| formula | system | method | total magnetic moment change ΔM upon vacancy formation [μ_B] |
|---|---|---|---|
| 2H-YCuO2 | neutral O monovacancy | DFT-r2SCAN | 0.00 |